Formula, Symmetry, System, Theory, Remark, Result
YNi2Al2(100) surface, I4/mmm, 5.9 Å film, DFT-LDA, -, density of states N(E) averaged over approximately EF ± 0.2 eV 0.675 states/eV per atom
CaAu2In(10-10) surface, P63/mmc, 4.1 Å film, DFT (PBEsol), -, density of states N(E) averaged over approximately EF ± 0.2 eV 0.370 states/eV per atom
La2YO3(11-20) surface, P-3m1, 10.5 Å film, BEEF-vdW, -, density of states N(E) averaged over approximately EF ± 0.2 eV 0.508 states/eV per atom
VB, I41/amd, "(110) surface, 6.3 Å film", MS-PBEl, -, density of states N(E) averaged over approximately EF ± 0.2 eV 0.476 states/eV per atom
CaRhN(110) surface, P4/mmm, 5.0 Å film, HSE06 hybrid DFT, -, density of states N(E) averaged over approximately EF ± 0.2 eV 0.259 states/eV per atom
Zr2GaN(11-20) surface, R3m, 9.7 Å film, HISS, -, density of states N(E) averaged over approximately EF ± 0.2 eV 0.436 states/eV per atom
BaTiH4(11-20) surface, R-3m, 6.9 Å film, BLYP, -, density of states N(E) averaged over approximately EF ± 0.2 eV 0.384 states/eV per atom
ordered Zr0.5Ti0.5C(11-20) surface, R-3m, 8.0 Å film, HSE06 hybrid DFT, -, density of states N(E) averaged over approximately EF ± 0.2 eV 0.252 states/eV per atom
Pt2Ni2Cu5Al, C2, "(100) surface, 6.3 Å film", r²SCAN+rVV10, -, density of states N(E) averaged over approximately EF ± 0.2 eV 0.554 states/eV per atom
TaPt5(010) surface, Cmmm, 5.9 Å film, r2SCAN meta-GGA, -, density of states N(E) averaged over approximately EF ± 0.2 eV 0.621 states/eV per atom
1T-palladium diselenide, -, "2D form, 4 layers", HSEsol, -, density of states N(E) averaged over approximately EF ± 0.2 eV 0.273 states/eV per atom
ZrPt4Pd(010) surface, Cmcm, 17.8 Å film, DFT (PBEsol), -, density of states N(E) averaged over approximately EF ± 0.2 eV 0.733 states/eV per atom
SrPtIn4(110) surface, Cmcm, 13.2 Å film, BEEF-vdW, -, density of states N(E) averaged over approximately EF ± 0.2 eV 0.446 states/eV per atom
ScZr3Ru4(10-10) surface, R-3m, 6.6 Å film, r²SCAN+SOC, -, density of states N(E) averaged over approximately EF ± 0.2 eV 0.723 states/eV per atom
W2PtPd3, -, "(110) thin film, about 9 Å thick (on the ordered crystal's own axes)", OFR2, -, density of states N(E) averaged over approximately EF ± 0.2 eV 0.587 states/eV per atom
CoNiAs(010) surface, Pnma, 7.0 Å film, r²SCAN+rVV10, -, density of states N(E) averaged over approximately EF ± 0.2 eV 0.683 states/eV per atom
Rh3Sn(10-10) surface, P63/mmc, 14.5 Å film, DFT (PBEsol), doubtful, density of states N(E) averaged over approximately EF ± 0.2 eV 0.851 states/eV per atom
Pt5Ni4, -, "(001) thin film, about 8 Å thick ({210} on the underlying cubic axes), with Cu for the outermost Ni", r2SCAN meta-GGA, -, density of states N(E) averaged over approximately EF ± 0.2 eV 0.985 states/eV per atom; spin polarization ratio near the Fermi energy -41.72 %; maximum spin magnetic moment on a single atom 0.881 μB
Nb2Si, I4/mcm, -, r2SCAN meta-GGA, -, density of states N(E) averaged over approximately EF ± 0.2 eV 0.642 states/eV per atom
LaPtPdAl2(100) surface, P4/nmm, 8.7 Å film, r²SCAN+SOC, -, density of states N(E) averaged over approximately EF ± 0.2 eV 0.692 states/eV per atom
LaScPt2Ge2(10-10) surface, P-3m1, 11.3 Å film, r2SCAN meta-GGA, -, density of states N(E) averaged over approximately EF ± 0.2 eV 0.556 states/eV per atom
In5Al, Cmmm, "(010) surface, 13.2 Å film", r2SCAN meta-GGA, doubtful, density of states N(E) averaged over approximately EF ± 0.2 eV 0.419 states/eV per atom
TaSn2SSe5, Cm, "2D form, 1 layer", HSE12, -, density of states N(E) averaged over approximately EF ± 0.2 eV 0.137 states/eV per atom
PdCoO2 delafossite(11-20) surface, -, 8.4 Å film, DFT (PBEsol), -, density of states N(E) averaged over approximately EF ± 0.2 eV 0.536 states/eV per atom; spin polarization ratio near the Fermi energy -27.81 %; maximum spin magnetic moment on a single atom 1.364 μB
SrPt2Zn4, P42/mnm, "(100) surface, 11.5 Å film", GAM, -, density of states N(E) averaged over approximately EF ± 0.2 eV 0.339 states/eV per atom
V2CuGa(010) surface, P21/m, 4.7 Å film, HSE06 hybrid DFT, -, density of states N(E) averaged over approximately EF ± 0.2 eV 0.425 states/eV per atom
Ca2Pd3, -, "(110) film, about 9 Å thick, with La for the outermost Ca", DFT (PBEsol), -, density of states N(E) averaged over approximately EF ± 0.2 eV 0.406 states/eV per atom
ZrTiSn(001) surface, P4/nmm, 7.7 Å film, r2SCAN meta-GGA, -, density of states N(E) averaged over approximately EF ± 0.2 eV 0.694 states/eV per atom
CaAuAs(11-20) surface, P-6m2, 19.5 Å film, rev-vdW-DF2, -, density of states N(E) averaged over approximately EF ± 0.2 eV 0.278 states/eV per atom
Sc2Zr3N4(10-10) surface, P-3m1, 5.6 Å film, HISS, -, density of states N(E) averaged over approximately EF ± 0.2 eV 0.334 states/eV per atom
Pd5Ni, P4/mmm, "(110) surface, 5.8 Å film", BEEF-vdW, -, density of states N(E) averaged over approximately EF ± 0.2 eV 1.712 states/eV per atom; spin polarization ratio near the Fermi energy -44.89 %; maximum spin magnetic moment on a single atom 0.940 μB
La4AuBr5, C2/m, -, HSEsol, -, density of states N(E) averaged over approximately EF ± 0.2 eV 0.348 states/eV per atom